Q: What does DFT-LDA give for SnC3Si (R3m) (at 12 GPa)?
A: The calculated energy band gap is 0.46 eV.

Q: What does r2SCAN+SOC give for GeBi2SeTe3 (No. 44)?
A: The calculated energy band gap is 0.00 eV.

Task: estimate the PBEsol0 result for Pb3S2Se (P-3m1) (+1.5% uniaxial strain along [0001]).
Answer: calculated energy band gap 1.15 eV

Q: What does PBE0 give for gamma-silicon nitride (No. 227)?
A: The calculated energy band gap is 5.51 eV.
Experiment gives it a band gap of 4.8 eV (c (cubic)).

Q: What does HSE06@PBE give for ilmenite NaBiO3 (R-3) (at 6 GPa)?
A: The calculated energy band gap is 2.62 eV.
When NaBiO3 (R-3) at ambient pressure is measured, the band gap is 2.62 eV.

Task: estimate the HSE result for Ag6GeCrS8 (Pm) (-2% biaxial strain in the (010) plane).
Answer: calculated energy band gap 0.68 eV

Q: What does SCAN give for Ni2SSe (No. 187)?
A: The calculated energy band gap is 0.00 eV.

Task: estimate the HSEsol result for monoclinic MnSb2S4 (+1.5% biaxial strain parallel to (001), zero out-of-plane strain).
Answer: calculated energy band gap 1.62 eV
Measurements on unstrained MnSb2S4 (phase not stated) find a band gap of 1.0 eV (600 to 750 K, thermal gap, electrical conductivity).